We ran ωB97X-D3(BJ) on gaseous MnCp(CO)(PH3) (name: carbonyl(cyclopentadienyl)(phosphine)manganese) (remark: a ground state's spin is unsure) and found that its Hirshfeld partial charge on manganese is 0.02 e, its Cp ligand charge (Hirshfeld) is -0.06 e, its Hirshfeld partial charge on the carbonyl (CO) ligand is -0.15 e, its Hirshfeld charge of the phosphine ligand is 0.19 e, its net Hirshfeld spin population at the Mn site is 1.95 and its Hirshfeld spin density on the cyclopentadienyl ligand is 0.05.